According to HSE06 hybrid DFT, the F$_{\mathrm{i}}$ defect in alpha-germanium(II) telluride (remark: further charges may be stable) has a transition level ε(-1/+1) measured from the VBM of 0.08 eV and a transition level ε(-1/+1) measured down from the CBM of 0.65 eV.
According to r2SCAN with HSE06 band edges, the B$_{\mathrm{i}}$ defect in calcite-type indium(III) borate (remark: further charges may be stable) has a transition level ε(+1/+3) measured from the VBM of 2.58 eV and a transition level ε(+1/+3) measured down from the CBM of 2.12 eV.
At the r2SCAN with HSE06 band edges level, the B$_{\mathrm{i}}$ defect in tetragonal lithium metaborate (remark: further charges may be stable) shows a transition level ε(-3/-2) measured from the VBM of 8.00 eV and a transition level ε(-3/-2) measured down from the CBM of 1.21 eV.
According to HSE06 hybrid DFT, the Zr$_{\mathrm{La}}$ defect in CoLa$_{3}$O$_{6}$S$_{3}$W (P6$_{3}$/m) (remark: further charges may be stable) has a transition level ε(0/+1) measured from the VBM of 1.09 eV and a transition level ε(0/+1) measured down from the CBM of 0.89 eV.
According to DD-RSH-CAM, the Sb$_{\mathrm{Ga}}$ defect in Ga$_{2}$PSb (I$\bar{4}$2d) (remark: further charges may be stable) has a transition level ε(+1/+2) measured from the VBM of 0.58 eV, a transition level ε(+1/+2) measured down from the CBM of 1.05 eV, a transition level ε(0/+1) measured from the VBM of 0.82 eV, a transition level ε(0/+1) measured down from the CBM of 0.82 eV, a transition level ε(-2/0) measured from the VBM of 1.61 eV and a transition level ε(-2/0) measured down from the CBM of 0.03 eV.
At the DD-RSH-CAM level, interstitial Ti in zinc-blende CdS (F-43m) shows a transition level ε(+3/+4) measured from the VBM of 0.36 eV, a transition level ε(+3/+4) measured down from the CBM of 2.32 eV, a transition level ε(+2/+3) measured from the VBM of 1.34 eV and a transition level ε(+2/+3) measured down from the CBM of 1.34 eV.
According to DD-RSH-CAM, the Sb$_{\mathrm{In}}$ defect in Al$_{4}$InSb$_{5}$ (Imm2) has a transition level ε(+1/+2) measured from the VBM of 0.39 eV, a transition level ε(0/+1) measured from the VBM of 0.75 eV, a transition level ε(-1/0) measured from the VBM of 1.51 eV and a transition level ε(-1/0) measured down from the CBM of 0.12 eV.
According to HSE06 hybrid DFT, the F$_{\mathrm{Se}}$ defect in kesterite-type copper magnesium tin selenide (remark: further charges may be stable) has a transition level ε(-1/+1) measured from the VBM of 0.70 eV and a transition level ε(-1/+1) measured down from the CBM of 0.27 eV.